DFT results

When Sb at a substitutional site (Sb_Cr) in α-chromium (1 of 32 replaced) is calculated with AM05, the density of states N(E) averaged over approximately EF ± 0.4 eV is 0.756 states/eV per atom.
When the (100) CaNiGe surface (space group P4/nmm, #129) (t_film = 12.4 Å) is calculated with HISS, the computed VBM–CBM gap is 0.00 eV.
We ran MACE-MPA-0+D3(BJ) (machine-learned potential) on LaAuO (space group P4/nmm, #129) and found that its E_form is -2.36 eV atom⁻¹.
We ran hybrid DFT (HSE06) on a neutral Se vacancy (site 8 of 8) in Cd7ZnSe8 (space group Cm) (32-atom cell) and found that its mean outward NN displacement Δr around the defect is -0.266 Å and its largest host-atom relaxation distance is 0.724 Å.
When HgZnSeTe (space group Pm, #6) is calculated with DFT (PBEsol), the computed E_LUMO − E_HOMO is 0.000 eV.
We ran DFT (LDA) on a Li-on-Ga substitution (Li_Ga) in CaZn3Ga (space group I4mm, #107) (1 of 5 replaced) (remark: doubtful: it includes the strain energy of another functional's geometry) and found that its ΔE_sub is 1.09 eV.
We ran hybrid DFT (HSE06) on the (100) TaWO4 surface (space group Pmn2_1, #31) (t_film = 5.5 Å) and found that its IP is 4.53 eV.
When I substituting for S (site 3 of 3) in Hf2PtS6 (space group P-3m1) (1 in 24) is calculated with HSE06+D3(BJ), the computed largest spacing between adjacent energy levels near the Fermi level is 0.893 eV and the computed E_LUMO − E_HOMO is 0.000 eV.